PBEsol run on Cu on the Al site at the coincidence interface between RuAl(110) and O-terminated α-quartz SiO2(0001), 1 solute per 1.26 nm², 10:6 surface unit cell match, twist angle 0°, SiO2 strain 1.1% and -1% (remark: not checked against measurements; an idealized interface, with no sites tried inside the SiO2; the partner has distorted; the interface was relaxed in a higher electronic state) finished: segregation energy at the most stable site, relative to a substitutional site in bulk RuAl (negative = favorable segregation) = -0.55 eV